We ran DFT-HSE06 on K2NiF4-type K₂MgF₄ and found that its magnetization M is 0.00 μB/atom. When Al₃RhO₆ (R3̄) (gap: HSE06, wavelength: 589, thickness: 500) is calculated with r2SCAN+rVV10 with independent particles and HSE06's gap, where absorption reaches 1 per μm (remark: by direct transitions alone, 0.02 eV above the indirect gap), the photon energy at which the absorption coefficient reaches 1 μm⁻¹ is 4.48 eV. When ordered LiBr₀.₂₅Cl₀.₇₅ (I4̄2m) is calculated with r2SCANh, the magnetization M is 0.00 μB/atom. Experimentally, CoAs2 (P21/c) has a band gap of 0.35 eV (thermal gap, approximate). When clinosafflorite (cobalt diarsenide) is calculated with DFT-r2SCAN, the calculated direct gap E_g^dir is 0.30 eV.